First-principles data

Formula & Space group & Case & Theory & Remark & Result & measured \\
\hline
N4 Ta1 Zr4 & #87 & Vac$_{Zr}^{0}$ center, 36-atom supercell, referenced to the pure elements & DFT (PBEsol) & - & formation energy 4.1 eV & - \\
TiCrC & P-62m & - & hybrid DFT (HSE06) & doubtful & largest spin moment on one atom 1.966 μB & - \\
Ge1 Mg2 N4 Si1 & #31 & (010) surface plane, thickness t = 11.4 Å & r²SCAN+D3(BJ)-ATM & - & surface energy 1.7 J/m² & - \\
Se2 Te1 & #5 & Li$_{i}^{0}$ center, supercell of 24 atoms & HSE06+D3(BJ) & - & calculated gap between filled and empty levels 0.000 eV & - \\
α-arsenic triselenide & - & Te$_{Se}$ center (site 1 of 3), on 1 of 24 sublattice sites & optPBE-vdW & - & calculated widest gap near the Fermi level 1.107 eV; calculated gap between filled and empty levels 1.107 eV & undoped As2Se3 (monoclinic, P21/c): optical gap 2.0 eV (single crystal, 10 K, direct-transition fit to absorption edge) \\
Hf2 S4 Se2 Ta1 & #8 & - & rVV10 & - & calculated band gap 0.0 eV & - \\
CoNi2Sb & P4/mmm & neutral Sb vacancy, 32-atom cell & DFT (r2SCAN) & - & mean outward shift of the defect site's first shell of neighbours -0.093 Å; largest shift of a host atom 0.184 Å & - \\
In3 Sn5 & #47 & - & DFT (r2SCAN) & - & density of states within about 0.4 eV of the Fermi level 0.499 states/eV per atom & - \\